Computed values

When a sheet of Sn4S2TeSe is calculated with DFT (PBE), the E_vac − E_VBM is 4.1 eV.